DFT results

- Zn atom adsorbed on Rh(111) at a Zn precoverage of 15.9 nm⁻², surface cell area 1.01 nm²: rev-vdW-DF2 shortest bond between an Zn atom of the adsorbate and an Zn atom of the surface 2.63 Å
- the reaction AlH3(N(CH3)3)* → AlH2(N(CH3)3)* + H* on Ru(0001) precovered with 2.5 acac per nm², 1.59 nm² cell, acac: acetylacetonate: r2SCAN+rVV10//rev-vdW-DF2 (remark: the same calculation in rev-vdW-DF2 missed its lab check on clean surfaces' barriers) activation energy from the adsorbed reactant 0.31 eV, ETS − E(gas-phase reactant) -3.37 eV
- [Cu(C6H5N3)2(H2O)4]2+ in water, octahedral, doublet, ligand bound by 2 ring N, protonated at ring N ×2; ligand, in any protonation state: benzotriazole: B3LYP-D4/C-PCM with no outer waters O–H bond length for the most positively charged H 0.972 Å, zero-point energy correction 829.0 kJ/mol, number of atoms directly bonded to the copper atom 6
- hydroxylated (101) face of α-cristobalite (SiO2) bearing 4.9 Q³ silanols per nm², etch step (*O)2SiF2 + HCl(g) + NH3(g) → (*O)SiClF2 + *OH + NH3(g) (HCl breaking the Si-O back bond, with NH3 as the proton's relay; once the site has reacted with 1 HF), 1.63 nm² surface cell: HSE06-D3(BJ)//r2SCAN+rVV10 with a ωB97M-V cluster correction (remark: r2SCAN+rVV10 missed its lab check on barriers; a higher saddle may lie on the way; a proton is already shared or passed in the adsorbed state; the saddle covers only a later part of the step) activation barrier relative to the adsorbed reactants 1.46 eV